DFT results

Calculations on rhombohedral Mg2SbN (R-3m) with DFT (LDA) yield a cell volume per atom of 16.3 Å³ per atom.
Calculations on monoclinic Ca2Mg4Te3S3 (C2/m) with PET-OMAD-S (machine-learned potential) yield a formation enthalpy of -1.33 eV atom⁻¹.
Calculations on Hf2Ti2O (P4/mmm) (+2% uniaxial strain along [110]) with PBEsol+U yield a density of electronic states g(E) within roughly 0.2 eV on either side of the Fermi level of 0.714 states/eV per atom, an energy difference ΔE with respect to the unstrained lattice of 4.128 meV atom⁻¹ and a longitudinal stress in uniaxial tension (+) or compression (−) of 4.164 GPa.
Calculations on rhombohedral In3GaSe2S2 (R3m) (at p = 6 GPa) with r2SCAN+rVV10 yield a cell volume per atom of 23.4 Å³ per atom.
With revTPSS, we obtain for trigonal MgScTi (P3m1) (with the lattice vectors of MgScZr) a computed bandgap energy of 0.00 eV.
With optB88-vdW, we obtain for monoclinic Pb2Cd2S3Te (Pm) (under uniaxial strain of +4.5% in the [010] direction) an energy difference ΔE with respect to the unstrained lattice of 5.545 meV atom⁻¹ and a longitudinal stress in uniaxial tension (+) or compression (−) of 1.288 GPa.
With DFT-PBEsol, we obtain for CsLiGeF6 (P312) an ε(0) of 5.6.
Calculations on monoclinic ScGaSb2S6 (Pm) with DFT-PBEsol yield a computed lowest direct band-gap energy E_dir of 0.867 eV.
Calculations on trigonal Sc3InGa2N6 (P3m1) (with the lattice vectors of Sc3InAl2N6) with hybrid DFT (HSE06) yield a computed bandgap energy of 1.59 eV.
With r2SCAN+rVV10, we obtain for monoclinic InGaAs2 (Cm) a cell volume per atom of 25.2 Å³ per atom.
With HSE06+BSE, we obtain for hexagonal CsPbCO3F (P-6m2) (+1.5% biaxial strain in (0001), no Poisson relaxation) a binding energy Eb of the lowest-energy direct exciton of 0.669 eV and a n_BSE(589 nm) of 1.988.
With SevenNet-l3i5 (machine-learned potential), we obtain for rhombohedral SrIrF6 (R-3) a cell volume per atom of 20.0 Å³ per atom.
Calculations on LiLa2AgO2Se2 (P-4m2) with r2SCAN+D3(BJ)-ATM (remark: without LO-TO splitting) yield a highest-frequency Γ mode without LO–TO splitting of 455 cm^-1.
Calculations on SrCu2O2 (I41/amd) (+1% uniaxial strain along [001]) with mBEEF yield a computed lowest direct band-gap energy E_dir of 2.168 eV. In experiments on unstrained SrCu2O2 (tetragonal, I41/amd), the band gap is 3.3 eV (direct).
With hybrid DFT (HSE06), we obtain for hexagonal Ta4Nb3 (P6/mmm) (-3.6% biaxial strain in (0001), no Poisson relaxation) a frequency of the lowest Γ-point optical mode (negative values denote imaginary frequencies) of 98.12 cm^-1.
With vdW-DF-C09, we obtain for tetragonal Mg3Se2Te (I-4m2) (remark: without LO-TO splitting) a highest-frequency Γ mode without LO–TO splitting of 312 cm^-1.